Calculated properties

Compound & Functional & Remark & Result \\
\hline
Fd-3m HfW2(111) on P63/mmc Re(0001) & r²SCAN+rVV10 & - & W_sep 5.98 J/m2; shortest nearest-neighbour distance across the interface 2.58 Å; work function difference (film minus the substrate) -0.132 eV \\
I4/mmm Ba2HfS4(001) on Fm-3m BaO(100) & r²SCAN+rVV10 & - & W_sep 0.466 J/m2; shortest nearest-neighbour distance across the interface 2.54 Å; interface dipole (ID) 0.971 eV \\
LaSeF(10-10)/LaYO3(001) junction & r²SCAN+rVV10 & - & W_sep 0.934 J/m2; shortest nearest-neighbour distance across the interface 2.17 Å; interface dipole (ID) -0.201 eV \\
Cu(111)/ZnAs(001) junction, lattice match 3 & r²SCAN+rVV10 & this method failed a lab check: work of separation & W_sep 1.79 J/m2 \\
YPt3(111)/Na(111) junction & r²SCAN+rVV10 & - & W_sep 1.74 J/m2; shortest nearest-neighbour distance across the interface 2.86 Å; work function difference (film minus the substrate) 1.71 eV \\
Cu(110)/CdSnP2(110) junction, lattice match 2 & r²SCAN+rVV10 & this method failed a lab check: work of separation & W_sep 2.01 J/m2 \\
TaN(11-20) (P-6m2)/Pd20Te7(10-11) junction & r²SCAN+rVV10 & - & W_sep 3.54 J/m2; shortest nearest-neighbour distance across the interface 2.08 Å; work function difference (film minus the substrate) -0.365 eV \\
Nb3Sn(100)/BeO(10-10) junction & r²SCAN+rVV10 & this method failed a lab check: work of separation & W_sep 1.02 J/m2 \\
WS2(0001)/PbO(100) junction & r²SCAN+rVV10 & - & W_sep 0.344 J/m2; shortest nearest-neighbour distance across the interface 3.57 Å; interface dipole (ID) 0.227 eV \\
LaRh2(110)/InBr(110) junction & r²SCAN+rVV10 & this method failed a lab check: work of separation & W_sep 1.93 J/m2 \\
Ag2SiO3(001)/Ba2ZrS4(001) junction & r²SCAN+rVV10 & - & W_sep 1.37 J/m2; shortest nearest-neighbour distance across the interface 2.31 Å; interface dipole (ID) 0.929 eV \\
AlSb(110)/AuI(001) junction, lattice match 2 & r²SCAN+rVV10 & - & W_sep 0.201 J/m2; shortest nearest-neighbour distance across the interface 3.85 Å; interface dipole (ID) 0.215 eV \\
KNbO3(010)/In6S7(100) junction & r²SCAN+rVV10 & - & W_sep 0.700 J/m2; shortest nearest-neighbour distance across the interface 2.14 Å; interface dipole (ID) -0.0634 eV \\
Fm-3m Au(100) on P4/nmm NdOBr(001) & r²SCAN+rVV10 & this method failed a lab check: work of separation & W_sep 0.410 J/m2 \\
Fm-3m KCl(100) on F-43m YNiSb(100) & r²SCAN+rVV10 & - & W_sep 0.705 J/m2; interface dipole (ID) -2.38 eV \\
Im-3m Na(110) on Fm-3m Ni(110) & r²SCAN+rVV10 & - & W_sep 1.58 J/m2; shortest nearest-neighbour distance across the interface 2.75 Å; work function difference (film minus the substrate) -1.42 eV \\
TaSi2(10-10)/LaZn(110) junction & r²SCAN+rVV10 & - & W_sep 2.92 J/m2; shortest nearest-neighbour distance across the interface 2.47 Å; work function difference (film minus the substrate) 1.49 eV \\
P-4m2 HgCdTe2(100) [zincblende (110)] on P-31m CdAs2O6(10-10) & r²SCAN+rVV10 & - & W_sep 0.472 J/m2; shortest nearest-neighbour distance across the interface 2.04 Å; interface dipole (ID) -1.77 eV \\
Si(100)/SrGa4O7(110) junction & r²SCAN+rVV10 & - & W_sep 2.23 J/m2; shortest nearest-neighbour distance across the interface 1.70 Å; interface dipole (ID) 1.37 eV \\
VB2(10-11)/cubic CdS(110) junction & r²SCAN+rVV10 & this method failed a lab check: work of separation & W_sep 1.17 J/m2 \\
HfSe2(0001)/YOF(0001) junction, lattice match 2 & r²SCAN+rVV10 & - & W_sep 0.245 J/m2; shortest nearest-neighbour distance across the interface 2.91 Å; interface dipole (ID) -0.0396 eV \\
KBiS2(11-20)/rhombohedral GeTe(11-20) junction & r²SCAN+rVV10 & - & W_sep 0.835 J/m2; shortest nearest-neighbour distance across the interface 2.48 Å; interface dipole (ID) -1.37 eV \\
AuSn4(001)/BaAu2P4(011) junction & r²SCAN+rVV10 & this method failed a lab check: work of separation & W_sep 1.16 J/m2 \\
NiAl(110)/BeO(10-10) junction & r²SCAN+rVV10 & this method failed a lab check: work of separation & W_sep 0.586 J/m2 \\